GdRu2B2(010) surface (#70), 8.9 Å thick film; optPBE-vdW; E_vac − EF: 4.29 eV
iridium dioxide (IrO2) (#205), Pd_Ir defect, site fraction 1/16; PET-OMat-S (machine-learned potential); substitutional energy: 0.94 eV
Sc3InGaN5(010) surface (#44), 6.8 Å thick film; HISS; E_vac − E_VBM: 4.79 eV
ordered InAs0.75Sb0.25 (#25), Sn_As defect (site 2 of 2), site fraction 1/12; r2SCAN meta-GGA; calculated HOMO-LUMO gap: 0.000 eV
magnesium orthostannate (Mg2SnO4) (#36); HSE06 hybrid DFT; calculated band gap: 4.33 eV
Mo3S3I (#148), Br_I defect, site fraction 1/4; DFT-LDA (remark: doubtful: it includes the strain energy of another functional's geometry); substitutional energy: -0.45 eV
W6IrCo (#200), In_Ir defect, site fraction 1/4; PBEsol+DMFT; largest persistent d-electron local moment in the paramagnet: 0.418 μ_B; instantaneous d-shell moment (maximum over sites): 1.545 μ_B
MgSnGe2O6 (#146), 2D sheet, 2L; HISS; calculated band gap: 4.81 eV
ordered W0.75Mo0.25C (#44); PET-OMat-S (machine-learned potential); atomic volume: 10.5 Å^3/atom
V4InC2As (#187); HISS; calculated band gap: 0.00 eV
MnBi2Se4 (I41/amd), neutral H interstitial, 28-atom cell, from the pure elements; DFT-LDA (remark: doubtful: it includes the strain energy of another functional's geometry); formation enthalpy: 0.48 eV
cadmium silicon diphosphide (CdSiP2) (#122), Be_Cd defect, site fraction 1/8; r2SCAN meta-GGA; substitutional energy: 0.13 eV
Zn8SSe7 (P1), neutral Se interstitial, 32-atom cell, from the pure elements; r2SCAN meta-GGA; formation enthalpy: 2.43 eV
Heusler ErCu2In(110) surface, 9.2 Å thick film; DFT (PBEsol); net magnetization: 0.64 μB per atom
Ru11Rh3 (#156); rev-vdW-DF2 (remark: doubtful: it includes the strain energy of another functional's geometry); formation energy: 0.00 eV/atom
SrSnGeO5 (#15), In_Ge defect, site fraction 1/4; vdW-DF (remark: doubtful: it includes the strain energy of another functional's geometry); substitutional energy: 2.51 eV
Ca5Bi3 (P63/mcm), Ge substituting for Bi, 1 in 12; PET-MAD-S 1.6 (machine-learned potential); substitutional energy: 0.59 eV
AgIn3Sb2Te2 (#115), Bi_Te defect, 25% Bi doping; N12; calculated HOMO-LUMO gap: 0.000 eV
BiNiF6 (R-3), Cd substituting for Ni, 1 in 4; HSEsol (remark: doubtful); total spin magnetic moment of the cell: 2 μ_B
Pt2Pd3Cu(110) surface (#123), 5.8 Å thick film; r2SCAN+SOC (remark: doubtful: it includes the strain energy of another functional's geometry); specific surface energy: 1.87 J/m2
CaLaRu2Sn2 (#99), Ga_Sn defect (site 2 of 2), site fraction 1/8; OFR2; density of states within about 0.4 eV of the Fermi energy: 0.536 states/eV per atom
Na3BrI2(110) surface (#139), 15.7 Å thick film; BLYP (remark: doubtful: it includes the strain energy of another functional's geometry); specific surface energy: 0.02 J/m2
MgPtAs(110) surface (#216), 6.4 Å thick film; r2SCAN meta-GGA (remark: doubtful); density of states within about 0.2 eV of the Fermi energy: 0.482 states/eV per atom
MnAu7 (#12), Mo_Mn defect, site fraction 1/4; HSE06 hybrid DFT; density of states within about 0.4 eV of the Fermi energy: 0.253 states/eV per atom; DOS spin polarization near EF: 5.00 %; total spin magnetic moment of the cell: 16.86 μ_B; maximum atom-resolved spin moment: 4.548 μ_B
Ag3BiTe4 (#12); r2SCAN+SOC; density of states within about 0.4 eV of the Fermi energy: 0.414 states/eV per atom
MgCd2O3(100) surface (#36), 10.5 Å thick film; r2SCAN meta-GGA; E_vac − E_CBM: 4.47 eV
lanthanum yttrium sulfide (LaYS3) (#11), (110) facet, 10.6 Å thick film; WC; E_vac − E_VBM: 5.86 eV
Pt7ZnSi2(100) surface (#139), 7.9 Å thick film; r2SCAN meta-GGA; E_vac − EF: 5.13 eV
β-indium sulphide, Pb_In defect (site 2 of 3), site fraction 1/16; HSE06 hybrid DFT; substitutional energy: 1.66 eV
Mg3Zn8Ga (Cm), neutral Mg vacancy (next to 4 Mg and 12 Zn), 36-atom cell; DFT (PBEsol); density of states within about 0.4 eV of the Fermi energy: 0.294 states/eV per atom
Co2Ag2Cu, (001)-oriented slab, film thickness ~11 Å, plane indexed on the ordered lattice, In replacing the outermost Ag atoms; DFT (PBEsol); E_vac − EF: 4.25 eV
LaRhSb2 (#12), Pd_Rh defect, site fraction 1/8; HSE06 hybrid DFT (remark: doubtful: the cells may differ in a second way, such as a distortion that only some of them made, so their differences needn't come from the stated change); substitutional energy: -0.29 eV